1. a free-standing (111) film of 10 cation layers cut from polar orthorhombic (Pca21) HfO2, polar axis c, with 4 H2O taken up on each face and 1 × (H⁺ taken off on the positive face and H⁺ added on the negative face) per 45 Å² cell: r2SCAN+rVV10 (remark: not checked against measurements) avg. O bond length (O CN = 3, negative polar face) 2.11 Å, Bader charge averaged over O atoms bound to 3 cations on the face with negative polarization charge -1.32 e, avg. O bond length (O CN = 4, negative polar face) 2.16 Å, Bader charge averaged over O atoms bound to 4 cations on the face with negative polarization charge -1.33 e, mean metal–OH distance for OH bonded to 1 metal atom at the negative polar face 2.16 Å, mean Bader charge on OH bonded to 1 cation at the negative polar face -0.69 e